crystal; space group; system; functional; remark; result
FePbO₃ (iron lead oxide); #148; atomically thin sheet, 2L; LDA; -; "density of states within about 0.2 eV of the Fermi level 0.663 states/eV per atom; spin polarisation near the Fermi level -99.62 %; largest spin moment on one atom 1.713 μB"
ordered Cd₀.₇₅Zn₀.₂₅Se₀.₇₅Te₀.₂₅; #6; Hg_Zn, substituted fraction x = 1/4; PBEsol; -; "calculated widest gap near the Fermi level 0.453 eV; calculated gap between filled and empty levels 0.453 eV"
PtAl₃ intermetallic; #62; (100) surface, 6.8 Å thick film; HSE06; -; density of states within about 0.2 eV of the Fermi level 0.111 states/eV per atom
Y₅SiSe₅ (100); #12; 12.1 Å thick film; HSE12; doubtful: it includes the strain energy of another functional's geometry; surface energy 1.2 J/m²
Ag₆Al intermetallic; #148; (112̄0) surface, 7.6 Å thick film; LDA; -; surface energy 1.6 J/m²
ordered Sn₂Mg₀.₅Zn₀.₅O₃; #6; -; AK13; -; median energy of the optical transitions 5.039 eV
Sc₃AsTe₂ (010); #15; 18.0 Å thick film; r2SCAN; -; "mean distance to the nearest neighbour 2.763 Å; distance between the film's outermost nuclei 16.81 Å; shortest distance between two atoms 2.661 Å"
ordered AlP₀.₅Sb₀.₅; #122; -; HSE06; -; "calculated widest gap near the Fermi level 1.808 eV; calculated gap between filled and empty levels 1.808 eV"
Y₄IrAg₃ intermetallic; #123; -; vdW-DF-C09; -; density of states within about 0.2 eV of the Fermi level 0.768 states/eV per atom
TaRuCo; P63/mmc; (10-10) surface, 14.6 Å film; r2SCAN; -; magnetic moment 0.0 μB per atom
Pd₂Ni₃ intermetallic; #166; -; MACE-MPA-0 (machine-learned potential); -; volume 13 Å³ per atom
Mo₂Rh₄CoNi intermetallic; #46; -; r2SCAN; -; magnetic moment 0.2 μB per atom
SrMg₅In₆ intermetallic; -; (010) thin film, t_film ≈ 7 Å, surface ∥ parent {110}_tet; HSE06; -; density of states within about 0.2 eV of the Fermi level 0.462 states/eV per atom
Ba₄GeBr₄ (110); #12; 13.5 Å thick film; HISS+SOC; -; calculated smallest direct gap 1.063 eV
MoW₂Ge₃Si₃ (110); #107; 9.2 Å thick film; PBEsol; -; density of states within about 0.2 eV of the Fermi level 0.531 states/eV per atom
TiMo₈ intermetallic; #139; neutral V_Mo (next to 6 Mo and 2 Ti), Ti-rich case, periodic cell with 27 atoms; PET-OMAD-S (machine-learned potential); -; formation energy 3.2 eV
δ-Al₃Pd₂; -; Hf_Al (6-fold site), substituted fraction x = 1/27; MS-PBEl; doubtful: it includes the strain energy of another functional's geometry; substitution energy 1.0 eV
Sc3InN4; C2/c; -; PET-MAD-S 1.6 (machine-learned potential); -; volume 12 Å³ per atom
ordered Mg₀.₅Zn₀.₅Se (100); #31; 8.2 Å thick film; HSE06; -; ionization energy 6.6 eV
NbPtGe (niobium platinum germanide); #187; (112̄0) surface, 6.5 Å thick film; SevenNet-l3i5 (machine-learned potential); -; surface energy 1.1 J/m²
TaPd intermetallic; #129; (110) surface, 7.0 Å thick film; r2SCAN; -; "mean distance to the nearest neighbour 2.638 Å; distance between the film's outermost nuclei 4.679 Å; shortest distance between two atoms 2.614 Å"
Rh₂CaGeP (100); #107; 8.0 Å thick film; HSE06; -; density of states within about 0.2 eV of the Fermi level 0.375 states/eV per atom
Sc₅PtPd₂ intermetallic; #69; neutral Sc_Pt, 32-atom cell, chemical potentials of the pure elements; PBEsol; doubtful: it relaxed to a cell whose proportions differ from the given one's by over 8%; formation energy 3.3 eV
TiNbAlN (titanium niobium aluminum nitride); #187; -; r2SCAN+SOC; -; density of states within about 0.2 eV of the Fermi level 0.426 states/eV per atom